DFT results

At the ωB97X-D3(BJ) level, gaseous GaH2(OiPr) (name: dihydrido(isopropoxo)gallium) shows a Ga–H distance (center to ligand) of 1.564 Å, a distance between Ga and O of 1.781 Å, an angle subtended at Ga by two H atoms of 129 °, a smallest H–Ga–O bond angle of 115 ° and a widest angle at gallium between Ga–H and Ga–O bonds of 116 °.

At the ωB97X-D3(BJ) level, gaseous GaHFCl (name: chlorofluorohydridogallium) shows a distance between Ga and H of 1.537 Å, a distance between Ga and F of 1.748 Å, a distance between Ga and Cl of 2.119 Å, a Cl–Ga–F angle of 113 °, a Cl–Ga–H angle of 126 ° and a F–Ga–H angle of 121 °.

According to ωB97X-D3(BJ), gaseous GaH(AsH3)⁺ (doublet, cation of: (arsine)hydridogallium) has a Ga–H distance (center to ligand) of 1.575 Å, a distance between Ga and As of 2.572 Å and an As–Ga–H angle of 112 °.

At the ωB97X-D3(BJ) level, gaseous GaH2Ph (name: dihydrido(phenyl)gallium) shows a Ga–H distance (center to ligand) of 1.570 Å, a Ga–C distance (center to ligand) of 1.948 Å, a C–Ga–H angle of 119 ° and an angle subtended at Ga by two H atoms of 121 °.

At the ωB97X-D3(BJ) level, gaseous GaH2Br (name: bromodihydridogallium) shows a Ga–H distance (center to ligand) of 1.553 Å, a distance between Ga and Br of 2.285 Å, a Br–Ga–H angle of 116 ° and an angle subtended at Ga by two H atoms of 128 °.

At the ωB97X-D3(BJ) level, gaseous GaH2(NHtBu)⁻ (doublet, anion of: (tert-butylamido)dihydridogallium) (remark: the ion is at best metastable) shows a Ga–H distance (center to ligand) of 1.622 Å, a distance between Ga and N of 1.942 Å, an angle subtended at Ga by two H atoms of 114 °, a smallest H–Ga–N bond angle of 105 ° and a widest angle at gallium between Ga–H and Ga–N bonds of 111 °.

According to PBE0-D3(BJ), gaseous [GaH2(NMe2)]2 has a R(Ga-H), central atom-ligand of 1.556 Å, a R(Ga-N), central atom-ligand of 2.018 Å, an intrinsic atomic orbital (IAO) charge of the central Ga atom of 0.52 e, a Bader charge of the central Ga atom of 1.36 e and a distance between the two central atoms of 2.888 Å.

According to PBE0-D3(BJ), gaseous GaHEt2 has a R(Ga-H), central atom-ligand of 1.568 Å, a R(Ga-C), central atom-ligand of 1.968 Å, an intrinsic atomic orbital (IAO) charge of the central Ga atom of 0.74 e and a Bader charge of the central Ga atom of 1.25 e.

According to ωB97X-D3(BJ), gaseous GaHFCl⁻ (doublet, anion of: chlorofluorohydridogallium) has a distance between Ga and H of 1.619 Å, a distance between Ga and F of 1.836 Å, a distance between Ga and Cl of 2.295 Å, a Cl–Ga–F angle of 105 °, a Cl–Ga–H angle of 108 ° and a F–Ga–H angle of 108 °.

According to PBE0-D3(BJ), gaseous GaH2(NHtBu) has a R(Ga-H), central atom-ligand of 1.548 Å, a R(Ga-N), central atom-ligand of 1.809 Å, an intrinsic atomic orbital (IAO) charge of the central Ga atom of 0.56 e and a Bader charge of the central Ga atom of 1.30 e.

At the PBE0-D3(BJ) level, gaseous GaH2(OSiMe3) shows a R(Ga-H), central atom-ligand of 1.549 Å, a R(Ga-O), central atom-ligand of 1.771 Å, an intrinsic atomic orbital (IAO) charge of the central Ga atom of 0.76 e and a Bader charge of the central Ga atom of 1.41 e.

At the PBE0-D3(BJ) level, gaseous [GaH2(OtBu)]2 shows a R(Ga-H), central atom-ligand of 1.553 Å, a R(Ga-O), central atom-ligand of 1.941 Å, an intrinsic atomic orbital (IAO) charge of the central Ga atom of 0.65 e, a Bader charge of the central Ga atom of 1.47 e and a distance between the two central atoms of 2.977 Å.

At the PBE0-D3(BJ) level, gaseous [GaH2Cl]2 shows a R(Ga-H), central atom-ligand of 1.536 Å, a R(Ga-Cl), central atom-ligand of 2.360 Å, an intrinsic atomic orbital (IAO) charge of the central Ga atom of 0.54 e, a Bader charge of the central Ga atom of 1.32 e and a distance between the two central atoms of 3.328 Å.

According to ωB97X-D3(BJ), gaseous GaH2Ph⁺ (doublet, cation of: dihydrido(phenyl)gallium) has a Ga–H distance (center to ligand) of 1.545 Å, a Ga–C distance (center to ligand) of 2.072 Å, a C–Ga–H angle of 112 ° and an angle subtended at Ga by two H atoms of 137 °.

At the ωB97X-D3(BJ) level, gaseous GaH3(NMe3) (name: trihydrido(trimethylamine)gallium) shows a Ga–H distance (center to ligand) of 1.585 Å, a distance between Ga and N of 2.125 Å, an angle subtended at Ga by two H atoms of 117 ° and a H–Ga–N angle of 99 °.

At the ωB97X-D3(BJ) level, gaseous GaHBr⁺ (singlet, cation of: bromohydridogallium) shows a distance between Ga and H of 1.516 Å, a distance between Ga and Br of 2.154 Å and a Br–Ga–H angle of 180 °.

At the ωB97X-D3(BJ) level, gaseous GaH2(NHtBu)⁺ (doublet, cation of: (tert-butylamido)dihydridogallium) shows a Ga–H distance (center to ligand) of 1.540 Å, a distance between Ga and N of 1.990 Å, an angle subtended at Ga by two H atoms of 141 °, a smallest H–Ga–N bond angle of 109 ° and a widest angle at gallium between Ga–H and Ga–N bonds of 110 °.

According to ωB97X-D3(BJ), gaseous GaHMeCl⁻ (doublet, anion of: chlorohydrido(methyl)gallium) has a Ga–H distance (center to ligand) of 1.620 Å, a distance between Ga and C of 2.023 Å, a distance between Ga and Cl of 2.321 Å, a C–Ga–Cl angle of 104 °, a C–Ga–H angle of 114 ° and a Cl–Ga–H angle of 105 °.

At the PBE0-D3(BJ) level, gaseous [GaH2I]2 shows a R(Ga-H), central atom-ligand of 1.537 Å, a R(Ga-I), central atom-ligand of 2.709 Å, an intrinsic atomic orbital (IAO) charge of the central Ga atom of 0.31 e, a Bader charge of the central Ga atom of 1.15 e and a distance between the two central atoms of 3.491 Å.

According to PBE0-D3(BJ), gaseous GaH2(iPr) has a R(Ga-H), central atom-ligand of 1.562 Å, a R(Ga-C), central atom-ligand of 1.974 Å, an intrinsic atomic orbital (IAO) charge of the central Ga atom of 0.59 e and a Bader charge of the central Ga atom of 1.20 e.

According to PBE0-D3(BJ), gaseous GaH3(py) (py: pyridine) has a R(Ga-H), central atom-ligand of 1.569 Å, a R(Ga-N), central atom-ligand of 2.117 Å, an intrinsic atomic orbital (IAO) charge of the central Ga atom of 0.28 e and a Bader charge of the central Ga atom of 1.21 e.

According to ωB97X-D3(BJ), gaseous GaH2(SiMe3)⁺ (doublet, cation of: dihydrido(trimethylsilyl)gallium) has a Ga–H distance (center to ligand) of 1.546 Å, a distance between Ga and Si of 2.656 Å, an angle subtended at Ga by two H atoms of 145 ° and a H–Ga–Si angle of 108 °.

According to ωB97X-D3(BJ), gaseous GaH2I⁺ (doublet, cation of: dihydridoiodogallium) has a Ga–H distance (center to ligand) of 1.530 Å, a distance between Ga and I of 2.661 Å, an angle subtended at Ga by two H atoms of 151 ° and a H–Ga–I angle of 104 °.

At the ωB97X-D3(BJ) level, gaseous GaH2(SMe) (name: dihydrido(methanethiolato)gallium) shows a Ga–H distance (center to ligand) of 1.557 Å, a distance between Ga and S of 2.176 Å, an angle subtended at Ga by two H atoms of 126 ° and a H–Ga–S angle of 117 °.